1. gaseous InMe(NEt2), name: (diethylamido)(methyl)indium: binary-encounter-Bethe (BEB) theory on G0W0 levels//ωB97X-D3(BJ) (remark: not checked against measurements) total electron-impact ionization cross section at 8 eV 0.184 Å², total electron-impact ionization cross section at 10 eV 0.966 Å², total electron-impact ionization cross section at 12 eV 1.90 Å², total electron-impact ionization cross section at 15 eV 4.33 Å², total electron-impact ionization cross section at 20 eV 9.30 Å², total electron-impact ionization cross section at 30 eV 16.3 Å²